First-principles data

With PBE, we obtain for TaNb₂N₃ (space group P3̄m1, no. 164) (external pressure of 5 GPa) a density of states within about 0.2 eV of the Fermi level of 0.447 states/eV per atom.